Computed values

At the r2SCAN+rVV10 with HSE06 band edges level, the Te(As) defect in Ba₂SrAs₄ [Fdd2, no. 43] (16b (0.09 0.33 1.0), allowed μi giving the lowest defect E_form) shows a defect formation energy with EF halfway between the VBM and CBM of 0.93 eV.
According to DFT (r2SCAN), the (001) surface of CoPdP [P4/nmm] (ending in Pd over P) has a surface energy of 1.5 J/m2.
At the PBE0 level, the N(O)–Sc(Hf) complex in monoclinic hafnium oxide (remark: N_O–Sc_Hf(+4) has rearranged away from the named sites) shows an association energy (N(O)⁴⁺ + Sc(Hf)⁰ ⇌ (N(O)-Sc(Hf))⁴⁺, energy released on pairing) of 1.85 eV.
According to DFT (r2SCAN), ZrTe₃O₈ [Ia3̄, no. 206] has a formation enthalpy of -1.8 eV/atom.
According to r2SCAN with HSE06 band edges, the Br(Te) defect in RuAsTe [P2₁/c, no. 14] (remark: further charges may be stable) has a trap level Et − Ev (0/+) of 1.55 eV and a trap depth Ec − Et (0/+) of 0.09 eV.
At the DFT (r2SCAN) level, the (010) surface of CuSi2P3 [Cc] (ending in CuSiP2 over Si2P2, from the bulk band edges) shows a CBM depth below vacuum of 4.4 eV.
According to r2SCAN with HSE06 band edges, N on O's site in MgS2O7 [P-1] (site 2i at 0.22 0.52 0.86) has a ZPL (e⁻ capture at q = 0) of 4.87 eV, a dFC (electron capture, initial charge state 0) of 1.39 eV, an average phonon energy ⟨ħω⟩ for electron trapping at a defect of charge 0 of 97 meV, a lower bound on the HR factor for electron capture at charge 0 of 14.3, a classical barrier for nonradiative electron capture in the 0 charge state of 2.18 eV and a free-to-bound emission peak (radiative electron capture, initial q = 0) of 3.48 eV.
At the r2SCAN with HSE06 band edges level, the N(O) defect in Ba₂SrSeO₆ [Fm3̄m, no. 225] (remark: further charges may be stable) shows an unpaired electron number in the q = +2 state of 1, an unpaired electron number in the q = 0 state of 1 and an unpaired electron number in the q = -1 state of 0.00.